[r2SCAN+rVV10//rev-vdW-DF2] CH₃CC adsorbed on the Al-terminated (110) surface of γ-TiAl (remark: the same calculation in rev-vdW-DF2 missed its lab check; the slab's lower magnetic state isn't used): reaction energy of formation from gaseous CH₄ and gaseous H₂ = 2.94 eV